| compound | space group | theory | average volume per atom [A^3/atom] |
|---|---|---|---|
| trigonal MgCd5S6 | P3m1 | PBE+D3(BJ) | 24.6 |
| monoclinic Ge2SiN4 | P21/m | PET-MAD-S 1.6 (machine-learned potential) | 11.6 |